S adsorbed on clean Cu(100), coverage 7.9 nm⁻², cell area 1.01 nm²
functional: r²SCAN+rVV10
remark: from a provisional projection
ICOHP(S-Cu), mean for added S bonded to 4 Cu: -2.01 eV
ICOBI bond index of the S–Cu bonds, averaged over added S with Cu coordination number 4: 0.28